Calculated properties

Cu7Ti5B8 (Pmmm, orthorhombic) by PBE → calculated electronic band gap 0.00 eV